Simulation summary

B on C's site in 4H-SiC (P63mc) (4H polytype, quasi-cubic (k) C site, neutral, 1 unpaired electron, 1e20 defects/cm³, averaged over directions) was studied in r2SCAN + T-matrix and Boltzmann transport (remark: this method missed its lab check; leaves out scattering by the defect's spin or reorientation; rough, as its electronic state depends on the k-points; the force constants are rough), where its κ_ph at T = 200 K equals 351 W/m-K, its κ_ph at T = 400 K equals 156 W/m-K and its κ_ph at T = 600 K equals 105 W/m-K.
Within HSE06 (partly with r2SCAN force constants) + T-matrix and Boltzmann transport, a Ru atom occupying an Al lattice site in aluminium nitride (charge +1, no free-carrier scattering, 1e20 defects/cm³, averaged over directions) (remark: the same calculation in r2SCAN missed its lab check on dopants that give free carriers; the defect's scattering is probably a little low; from a small supercell, whose images affect the defect strongly) is found to have a κ_ph at T = 200 K of 179 W/m-K, a κ_ph at T = 400 K of 105 W/m-K and a κ_ph at T = 600 K of 76.0 W/m-K.
A Cl atom occupying an O lattice site in magnesia (charge +1, no free-carrier scattering, 1e20 defects/cm³) was studied in HSE06 (partly with r2SCAN force constants) + T-matrix and Boltzmann transport (remark: the same calculation in r2SCAN missed its lab check on dopants that give free carriers; the defect's scattering is probably a little low), where its κ_ph at T = 200 K equals 68.3 W/m-K, its κ_ph at T = 400 K equals 33.3 W/m-K and its κ_ph at T = 600 K equals 21.7 W/m-K.
Zr on Ga's site in zinc-blende GaAs (F-43m) (charge +1, no free-carrier scattering, 1e20 defects/cm³) was studied in PBEsol (partly with r2SCAN force constants) + T-matrix and Boltzmann transport (remark: the same calculation in r2SCAN missed its lab check on dopants that give free carriers; the defect's scattering is probably a little low; from a small supercell, whose images affect the defect strongly), where its κ_ph at T = 200 K equals 26.6 W/m-K, its κ_ph at T = 400 K equals 15.2 W/m-K and its κ_ph at T = 600 K equals 10.6 W/m-K.